Computed values

monoclinic Co$_{2}$Pt$_{2}$Rh$_{3}$ in Cm | PBEsol+DMFT | largest lasting moment of a d shell in the paramagnet: 1.016 μB | largest instantaneous moment of a d shell: 1.724 μB | mass enhancement of the quasiparticles: 1.876
tetragonal K$_{2}$Li$_{2}$SeTe in P4mm, neutral Te$_\text{Se}$, 48-atom simulation cell, with respect to the elemental phases | PET-OMat-S+D3(BJ) (machine-learned potential) | formation energy: 0.5 eV
monoclinic Sc$_{5}$Ga$_{3}$ in C2/m, Al$_\text{Ga}$ (site 2 of 2), 1 out of 12 | r²SCAN | density of states within about 0.4 eV of the Fermi level: 0.819 states/eV per atom
(001) orthorhombic zirconium monogermanide surface in Pnma, film 8.1 angstroms in thickness | PET-MAD-S 1.6 (machine-learned potential) | surface energy: 1.4 J/m2
LaNiAgSi2 in P4/nmm, (100) surface, 8.3 Å film | WC | work function: 3.7 eV
Ba2Cd2As3 in C2/m, Cu substituting for Cd (site 2 of 2), 1 in 12 | r²SCAN+SOC | substitution energy: 0.9 eV
SnSb2Te4 in R-3m, Pt substituting for Sb, 1 in 8 | GGA-PBEsol (remark: doubtful: it includes the strain energy of another functional's geometry) | substitution energy: 0.6 eV
tetragonal Ag$_{9}$Zn$_{2}$Al in P4/mmm, neutral V$_\text{Ag}$ (site 1 of 4), 24-atom simulation cell, with respect to the elemental phases | SevenNet-0 (machine-learned potential) | formation energy: 0.5 eV
monoclinic HfZrAs$_{2}$S$_{2}$ in C2, neutral Zr$_\text{Hf}$, 30-atom simulation cell, with respect to the elemental phases | r²SCAN+D3(BJ)-ATM (remark: doubtful: it includes the strain energy of another functional's geometry) | formation energy: -0.2 eV
DyNi2P2 in I4/mmm | HSE | density of states within about 0.2 eV of the Fermi level: 0.210 states/eV per atom | spin polarisation near the Fermi level: 2.97 % | largest spin moment on one atom: 5.033 μB
(110) cubic FeRhCoGa surface in F-43m, film 8.2 angstroms in thickness | HISS (remark: doubtful: the cells may be in different spin or electronic states, so their differences needn't come from the stated change) | work function: 4.6 eV
ZrCuGe in P4/nmm | PET-OMat-S (machine-learned potential) (remark: without LO-TO splitting) | highest zone-center phonon: 242 cm-1
V2TaNbO8 in Immm, neutral V vacancy, 36-atom cell, from the pure elements | HSE (remark: doubtful: it includes the strain energy of another functional's geometry) | formation energy: 6.5 eV
(010) monoclinic LiAg$_{3}$Ru$_{2}$O$_{6}$ surface in C2/m, film 8.9 angstroms in thickness | r²SCAN+rVV10 (remark: doubtful: it includes the strain energy of another functional's geometry) | surface energy: 1.8 J/m2
orthorhombic La$_{5}$Ni$_{2}$Sb in Fmmm, Bi$_\text{Sb}$, 1 out of 4 | GGA-PBEsol | density of states within about 0.4 eV of the Fermi level: 1.270 states/eV per atom
tetragonal CaMgLa$_{2}$ in P4mm, neutral O$_\text{i}$, 32-atom simulation cell, with respect to the elemental phases | MS0 (remark: doubtful: it includes the strain energy of another functional's geometry) | formation energy: -5.6 eV